Task: estimate the DFT (LDA) result for C4H8N2S2 in C2/c, No. 15.
Answer: calculated band gap Eg 3.28 eV

Task: estimate the DFT-HSE06 result for BaSrPb in P4/nmm, No. 129.
Answer: c13 15.98 GPa, c33 42.33 GPa, c44 10.40 GPa, Poisson's ratio from the Hill-averaged bulk and shear moduli 0.255, speed of sound (longitudinal, polycrystalline) 2.680 km/s and transverse wave speed cT in a polycrystalline solid 1.538 km/s